Simulation summary

## h-MgO in P6₃/mmc, no. 194, +1.5% (112̄0) biaxial strain
r²SCAN results
calculated band gap: 4.02 eV
lab value: unstrained MgO (NaCl type, Fm-3m): band gap = 8.0 eV

## Mo2IrNi in Pmmm
TM results
calculated band gap: 0.00 eV

## Hg₄CdS₅ in R3m, no. 160
TM results
calculated band gap: 0.00 eV

## Cu4TiTe4 in I-42m, +1.5% uniaxial strain along [110], other dimensions held
HSE06 results
calculated band gap: 1.57 eV

## Ga₈TeSe₇ in P3m1, no. 156, -0.75% uniaxial deformation along [112̄0]
HSE06+D3(BJ) results
calculated band gap: 1.43 eV

## HfZrN2O in I4mm, at 12 GPa
r2SCAN0 results
calculated band gap: 4.02 eV

## Cu2Ga2Te3Se in C2
HSE06 results
calculated band gap: 1.28 eV

## CoPt₄Ni in P4/mmm, no. 123, +1.5% uniaxial deformation along [100]
PBEsol results
calculated band gap: 0.00 eV

## pyrite-type GeN₂
AM05 results
calculated band gap: 2.26 eV

## Hf2TiGeO8 in C222, on the lattice of Hf2SnGeO8
RS-DDH results
calculated band gap: 4.90 eV

## W₂STe₃ in P3̄m1, no. 164
optPBE-vdW results
remark: doubtful: the gap is so narrow that the bands may be crossed or inverted
calculated band gap: 0.13 eV

## Ti2VSn in Ama2
PBEsol results
calculated band gap: 0.00 eV